K2MgCl2I2 in No. 139, neutral Va_K, pure-element reservoirs, 35-atom supercell by DFT (r2SCAN) → formation enthalpy 4.81 eV
Yb4H4Br3Cl in No. 107 by TPSS (remark: doubtful: it includes the strain energy of another functional's geometry) → mixing energy relative to YbHCl and YbHBr in the P4/nmm structure 4.554 meV/atom
CaPdIn in No. 157, neutral Va_Pd (next to 3 Ca and 6 In), 27-site supercell by r2SCAN+SOC → density of states within about 0.4 eV of the Fermi energy 0.465 states/eV per atom
MnC2O6 in No. 148, freestanding sheet, number of layers: 2 by rVV10 → directionally averaged hole effective mass (harmonic mean) 1.374 m₀, maximum local spin moment 2.570 Bohr magnetons
B1 SrO, Lu_Sr, on 1 of 16 sublattice sites by DFT (r2SCAN) → energy of substitution 0.26 eV
Pt2B in No. 194, (10-11) face, 4.9 Å thin film by DFT (r2SCAN) → vacuum work function 5.55 eV
RhZn2Ga in No. 123, Ag_Rh, on 1 of 8 sublattice sites by DFT (r2SCAN) → density of states within about 0.4 eV of the Fermi energy 0.318 states/eV per atom
Mo2Re2S5Te3 in No. 6, O_S (site 4 of 5), on 1 of 10 sublattice sites by hybrid DFT (HSE06) → density of states within about 0.4 eV of the Fermi energy 0.327 states/eV per atom
Pb3SnSe4 in No. 31, Ge_Pb (site 1 of 2), on 1 of 12 sublattice sites by WC (remark: doubtful: it includes the strain energy of another functional's geometry) → energy of substitution 0.88 eV
Hf5TaC2 in No. 156, N_C (next to 3 Hf and 3 Ta), N doping level: 12.5% by DFT (r2SCAN) → lattice parameter a 3.201 Å, lattice parameter c 15.57 Å, average nearest-neighbor distance at the 6-coordinate dopant site 2.246 Å, relative variation of the volume per atom -0.259 %
InGa2S2Se in No. 8 by rev-vdW-DF2 → E_f -0.58 eV per atom
Co3Zn2Ge2 in No. 166, Rh_Co (11-fold site), on 1 of 12 sublattice sites by hybrid DFT (HSE06) → energy of substitution -1.52 eV
Ga5Al3As8 in R3m, Pb substituting for Al (site 2 of 3), 1 in 9 by WC (remark: doubtful: it includes the strain energy of another functional's geometry) → energy of substitution 2.06 eV
LaPdSi in No. 109, (110) face, 12.0 Å thin film by DFT (PBEsol) → surface energy γ 1.22 J/m2
LaRh4Sn6 in I-42m by PET-OMat-S (machine-learned potential) → atomic volume 22.0 A^3/atom
PtCu6 in No. 148, (10-11) face, 12.9 Å thin film by HSEsol (remark: doubtful: it includes the strain energy of another functional's geometry) → surface energy γ 1.76 J/m2